{"compound": "Ta5As4", "space_group": "I4/m, no. 87", "system": "As 3d XPS peak, reference: arsenic, in space group 166", "method": "r2SCAN", "binding energy from the Fermi level [eV]": 40.56, "binding energy shift [eV]": -1.14, "initial state part of the shift [eV]": -1.16, "screening part of the shift [eV]": 0.02}
{"compound": "Ba4P2O", "space_group": "Cmce", "system": "P 2p3/2 core level", "method": "HSE06", "binding energy from the valence band top [eV]": 126.45}